First-principles data

Q: What does PET-OMAD-S (machine-learned potential) give for K5AuIBr3 (Cm, No. 8)?
A: The formation energy per atom is -1.42 eV/atom.